Simulation summary

- hexagonal PtZn₂Al (P6₃/mmc, #194), neutral antisite platinum on the zinc sublattice (Pt_Zn), supercell of 32 atoms: r2SCAN+SOC density of states N(E) averaged over approximately EF ± 0.4 eV 0.243 states/eV per atom
- CsCl-type nickel monoaluminide: PBEsol density of states N(E) averaged over approximately EF ± 0.4 eV 0.443 states/eV per atom
- Ca3Au4Zn2In2 (P-3m1), neutral In-on-Au antisite (3-fold site), 33-atom cell: N12 density of states N(E) averaged over approximately EF ± 0.4 eV 0.482 states/eV per atom
- orthorhombic ZrTi₃N₄ (Pmmm, #47), substitutional bismuth on the titanium site (Bi_Ti) (site 1 of 2), sublattice concentration 1/12: PBEsol density of states N(E) averaged over approximately EF ± 0.4 eV 0.362 states/eV per atom
- tetragonal SrIr₂Ge₂ (I4/mmm, #139), substitutional platinum on the iridium site (Pt_Ir), sublattice concentration 1/10: HISS density of states N(E) averaged over approximately EF ± 0.4 eV 0.204 states/eV per atom
- monoclinic TiV₂NbO₈ (Pm, #6): optB88-vdW density of states N(E) averaged over approximately EF ± 0.4 eV 0.347 states/eV per atom, spin polarisation near the Fermi level 83.87 %, maximum site-projected spin moment 1.271 μB
- cubic yttrium hexaboride (Pm3̄m, #221), substitutional gold on the yttrium site (Au_Y), sublattice concentration 1/4: SCAN density of states N(E) averaged over approximately EF ± 0.4 eV 0.123 states/eV per atom
- Hf2Ta3Nb2C7 (I4mm), B substituting for C (site 6 of 7), 7.14% B: r2SCAN-L density of states N(E) averaged over approximately EF ± 0.4 eV 0.298 states/eV per atom
- trigonal Hf₃Zr₅N₈ (P3m1, #156): PBEsol density of states N(E) averaged over approximately EF ± 0.4 eV 0.259 states/eV per atom, polycrystalline shear modulus in the Voigt-Reuss-Hill approximation 164.3 GPa, isotropic Young's modulus in the Voigt–Reuss–Hill (VRH) scheme 409.8 GPa, elastic tensor component C11 520.5 GPa, elastic tensor component C12 150.6 GPa, elastic tensor component C13 132.6 GPa
- 2Ha-tantalum(IV) selenide, substitutional hafnium on the tantalum site (Hf_Ta), sublattice concentration 1/8: LDA (remark: doubtful: the cells may differ in a second way, such as a distortion that only some of them made, so their differences needn't come from the stated change) density of states N(E) averaged over approximately EF ± 0.4 eV 0.600 states/eV per atom
- tetragonal CrGeO₄ (I4₁md, #109): r2SCAN density of states N(E) averaged over approximately EF ± 0.4 eV 0.159 states/eV per atom, spin polarisation near the Fermi level 99.05 %, polycrystalline shear modulus in the Voigt-Reuss-Hill approximation 138.9 GPa, isotropic Young's modulus in the Voigt–Reuss–Hill (VRH) scheme 353.8 GPa, elastic tensor component C11 528.5 GPa, elastic tensor component C12 38.44 GPa
- tetragonal Ba₂Sr₂Pd (P4/mmm, #123), neutral argon interstitial (Arᵢ), supercell of 30 atoms: HISS density of states N(E) averaged over approximately EF ± 0.4 eV 0.702 states/eV per atom
- tetragonal Mg₂Ir₅AlB₂ (P4/mbm, #127), neutral carbon interstitial (Cᵢ), supercell of 40 atoms: vdW-DF2 density of states N(E) averaged over approximately EF ± 0.4 eV 0.227 states/eV per atom
- orthorhombic scandium monogermanide (Pnma, #62): LDA density of states N(E) averaged over approximately EF ± 0.4 eV 0.521 states/eV per atom
- hexagonal Ca₅Ir₃O₁₂ (P6̄2m, #189), substitutional phosphorus on the oxygen site (P_O) (5-fold site), sublattice concentration 1/24: BLYP (remark: doubtful: the average over energy may be far from the value at the Fermi level itself, and can even change the other way) density of states N(E) averaged over approximately EF ± 0.4 eV 0.530 states/eV per atom
- cubic RhZnSb (F4̄3m, #216), substitutional bismuth on the antimony site (Bi_Sb), sublattice concentration 1/8: PBEsol density of states N(E) averaged over approximately EF ± 0.4 eV 0.547 states/eV per atom
- tetragonal PdPtGe (P4/nmm, #129): PBEsol density of states N(E) averaged over approximately EF ± 0.4 eV 0.186 states/eV per atom
- PtTa2Se6, neutral Ta vacancy in a sheet, 27-atom cell: PBEsol density of states N(E) averaged over approximately EF ± 0.4 eV 0.250 states/eV per atom
- trigonal Hf₃TiBi₂P₂ (P3m1, #156), substitutional germanium on the bismuth site (Ge_Bi) (next to 6 Hf), sublattice concentration 1/8: MGGAC density of states N(E) averaged over approximately EF ± 0.4 eV 0.387 states/eV per atom
- La2AgSi3 (Fmmm), Y substituting for La (next to 4 Ag and 8 Si), 1 in 8: AM05 density of states N(E) averaged over approximately EF ± 0.4 eV 0.405 states/eV per atom
- tetragonal AuCu₂Zn (I4/mmm, #139): HSE06 density of states N(E) averaged over approximately EF ± 0.4 eV 0.240 states/eV per atom
- orthorhombic Au₉CuAg₂ (Cmmm, #65): r2SCAN density of states N(E) averaged over approximately EF ± 0.4 eV 0.259 states/eV per atom, polycrystalline shear modulus in the Voigt-Reuss-Hill approximation 21.82 GPa, isotropic Young's modulus in the Voigt–Reuss–Hill (VRH) scheme 62.30 GPa, maximum phonon frequency at Γ (simulation cell) 163.3 cm^-1, mixing energy relative to Au₃Cu and Au₃Ag in the P4/mmm structure 17.45 meV atom⁻¹, Voigt-Reuss-Hill Poisson ratio ν_VRH 0.427
- fluorite-type PtSn₂ (Fm3̄m, #225), substitutional tungsten on the platinum site (W_Pt), sublattice concentration 1/8: AM05 density of states N(E) averaged over approximately EF ± 0.4 eV 0.416 states/eV per atom
- CoAu2Cu3Sn6 (P3m1), Ni substituting for Cu (next to 1 Co, 1 Cu and 6 Sn), 1 in 9: r2SCAN density of states N(E) averaged over approximately EF ± 0.4 eV 0.415 states/eV per atom
- monoclinic HfPTe (C2/m, #12), neutral hafnium vacancy (V_Hf), supercell of 30 atoms: r2SCAN+SOC density of states N(E) averaged over approximately EF ± 0.4 eV 0.312 states/eV per atom
- NiAs-type SnCu (P63/mmc), Ni substituting for Sn, 1 in 16: HISS density of states N(E) averaged over approximately EF ± 0.4 eV 0.271 states/eV per atom
- LiSr2Fe2N3 (C2/c), In substituting for Fe, 1 in 8: PBEsol density of states N(E) averaged over approximately EF ± 0.4 eV 0.370 states/eV per atom, spin polarisation near the Fermi level -4.94 %, total spin moment ms of the cell 2.919 μB, maximum site-projected spin moment 2.195 μB
- trigonal BaSrZn₂SiSn (P3m1, #156), neutral antisite zinc on the tin sublattice (Zn_Sn), supercell of 24 atoms: r2SCAN density of states N(E) averaged over approximately EF ± 0.4 eV 0.344 states/eV per atom
- trigonal Sc₃RuGa₂Al₃ (P31m, #157), neutral hydrogen interstitial (Hᵢ), supercell of 27 atoms: HISS density of states N(E) averaged over approximately EF ± 0.4 eV 0.317 states/eV per atom
- monoclinic Si₄C₃Ge (Pm, #6): PBEsol density of states N(E) averaged over approximately EF ± 0.4 eV 0.133 states/eV per atom
- hexagonal niobium diboride: optB88-vdW density of states N(E) averaged over approximately EF ± 0.4 eV 0.332 states/eV per atom
- tetragonal Pt₂NiGa (P4/mmm, #123), substitutional zinc on the platinum site (Zn_Pt), sublattice concentration 1/16: SG4 density of states N(E) averaged over approximately EF ± 0.4 eV 0.756 states/eV per atom